Computed values

Task: estimate the PBEsol result for Ir1 Pt10 Rh1 (No. 12) (biaxial ε∥ = +3%, (001) plane) (remark: doubtful).
Answer: energy relative to the unstrained cell 22.40 meV/atom

Task: estimate the PET-OMat-S (machine-learned potential) result for F2 Fe2 O1 Pb2 S2 (No. 139) ((001) plane strained biaxially by -3%, remaining dimensions unchanged).
Answer: energy relative to the unstrained cell 22.14 meV/atom and mean in-plane stress, positive in tension -7.309 GPa

Task: estimate the GFN1-xTB (tight binding) result for BC8 Si (biaxial ε∥ = -1.6%, (001) plane).
Answer: energy relative to the unstrained cell 4.986 meV/atom and mean in-plane stress, positive in tension -2.603 GPa

Q: What does rVV10 give for CdI2-type HfSe2 (+0.8% axial strain in the [1-100] direction)?
A: The energy relative to the unstrained cell is 0.532 meV/atom and the uniaxial stress, positive in tension is 0.828 GPa.

Q: What does PBEsol give for rock-salt MgSe (No. 225) ((001) plane strained biaxially by -3%, remaining dimensions unchanged)?
A: The energy relative to the unstrained cell is 22.45 meV/atom and the mean in-plane stress, positive in tension is -5.904 GPa.

Q: What does r2SCAN give for Ag1 C2 N3 (No. 62) (-3% axial strain in the [001] direction)?
A: The energy relative to the unstrained cell is 0.515 meV/atom and the uniaxial stress, positive in tension is -0.354 GPa.

Task: estimate the PBEsol result for K1 S1 Se1 Tl1 (No. 46) (+0.75% axial strain in the [010] direction).
Answer: energy relative to the unstrained cell 0.167 meV/atom and uniaxial stress, positive in tension 0.259 GPa

Q: What does SevenNet-0+D3(BJ) (machine-learned potential) give for Cu2Al2SeSTe2 (C2) (+3% uniaxial strain along [010])?
A: The energy relative to the unstrained cell is 2.395 meV/atom and the uniaxial stress, positive in tension is 1.176 GPa.